A vacancy on the O sublattice complexed with Y replacing Hf in monoclinic HfO₂ (most stable geometry for each charge state) was studied in DFT-r2SCAN (remark: its two charges lie on unlike sites or axes; not checked against measurements), where its (+/0) donor level above the valence band equals 3.08 eV, its ∂(ε(+1/0) − E_VBM)/∂P equals -2 meV/GPa and its pressure coefficient of the (+1/0) transition level relative to the conduction band, as depth below the CBM equals 8 meV/GPa.